Simulation summary

| Compound | System | Functional | Remark | Result |
|---|---|---|---|---|
| amorphous In-Zn oxide (In:Zn = 1:5) | O atom (bonded to 4 Zn at 1.95 to 2.00 Å), defect-free, quenched sample 5 | r2SCAN with semicore states | such values missed their lab check; a learned potential made the glass | C_Q (e²qQ/h) of ¹⁷O 1.16 MHz |
| amorphous InGaZnO_x (In/Ga/Zn molar ratio 2/3/1) | O atom (bonded to 1 In, 1 Ga and 1 Zn; 3.23 Å from the defect) at interstitial H (charge -1; as a hydroxyl; nearest metals Ga at 2.5 Å, In at 2.7 Å, In at 2.8 Å, In at 3.0 Å and Ga at 3.0 Å) | HSE06 on r2SCAN geometries | such values missed their lab check; a learned potential made the glass; it may ionize in a larger cell; metals trap two of the electrons, and in HSE06 such forms are almost never as stable as charge +1 | C_Q (e²qQ/h) of ¹⁷O 4.41 MHz |
| amorphous InGaZnO_x (In/Ga/Zn molar ratio 10/1/1) | O atom (bonded to 1 In, 1 Ga and 1 Zn; 1.82 Å from the defect) at an O vacancy (charge +2; the missing O was bonded to 3 In and 1 Ga; nearest metals Ga at 2.0 Å, In at 2.3 Å, In at 2.4 Å, In at 2.9 Å and In at 3.5 Å) | r²SCAN | such values missed their lab check; a learned potential made the glass; includes a lasting rearrangement of the glass | C_Q (e²qQ/h) of ¹⁷O 4.16 MHz; η<sub>Q</sub> 0.19 |
| amorphous In-Ga-Zn oxide (In:Ga:Zn = 1:4:1) | O atom (bonded to 3 Ga; 2.93 Å from the defect) at an O vacancy holding one H (charge +1; as H on metal; the missing O was bonded to 1 In, 2 Ga and 1 Zn; nearest metals Ga at 1.8 Å, In at 2.3 Å, Ga at 2.8 Å, Zn at 2.9 Å and Zn at 3.2 Å) | LAK on r2SCAN geometries | such values missed their lab check; a learned potential made the glass; the sign means little, as η is near 1 | C_Q (e²qQ/h) of ¹⁷O 4.03 MHz |
| a-In-Ga-O (cation ratio In:Ga = 1:5) | O atom (bonded to 3 Ga at 1.83 to 2.09 Å), quenched sample no. 4, free of defects | r2SCAN with semicore states | such values missed their lab check; a learned potential made the glass; the sign means little, as η is near 1 | C_Q (e²qQ/h) of ¹⁷O 5.52 MHz |
| amorphous In-Ga oxide (In:Ga = 2:1) | O atom (bonded to 2 In and 1 Ga; to 3 In and 1 Ga without the defect; 2.29 Å from the defect) at an O vacancy (charge +2; the missing O was bonded to 2 In and 1 Ga; nearest metals Ga at 2.0 Å, In at 2.2 Å, In at 2.6 Å, In at 3.0 Å and Ga at 3.4 Å) | HSE06 on r2SCAN geometries | such values missed their lab check; a learned potential made the glass | C_Q (e²qQ/h) of ¹⁷O 5.59 MHz |
| a-Ga-Zn-O (cation ratio Ga:Zn = 5:1) | O atom (bonded to 1 Ga and 2 Zn; to 2 Ga and 1 Zn without the defect; 3.86 Å from the defect) at an O vacancy (charge 0; the missing O was bonded to 2 Ga and 1 Zn; nearest metals Ga at 1.6 Å, Ga at 1.7 Å, Zn at 2.6 Å, Ga at 3.0 Å and Ga at 3.3 Å) | LAK on r2SCAN geometries | such values missed their lab check; a learned potential made the glass | C_Q (e²qQ/h) of ¹⁷O 3.99 MHz |
| a-In-Ga-O (cation ratio In:Ga = 1:1) | O atom (bonded to 3 In and 1 Ga; 2.76 Å from the defect) at an O vacancy holding one H (charge +1; as H on metal; the missing O was bonded to 2 In and 2 Ga; nearest metals Ga at 1.6 Å, In at 2.2 Å, In at 2.3 Å, Ga at 2.6 Å and Ga at 3.6 Å) | HSE06 on r2SCAN geometries | such values missed their lab check; a learned potential made the glass | C_Q (e²qQ/h) of ¹⁷O -1.83 MHz |